Simulation summary

Compound & Space group & Method & Shear modulus (Hill average) [GPa] & Young's modulus (Hill average) [GPa] & Elastic constant C11 [GPa] & Elastic constant C12 [GPa] & Elastic constant C13 [GPa] & Elastic constant C33 [GPa] \\
\hline
ordered Sn$_{0.5}$Ge$_{0.5}$Se & #123 & GGA-PBEsol & 38.55 & 95.30 & 109.4 & 61.84 & 8.75 & 163.7 \\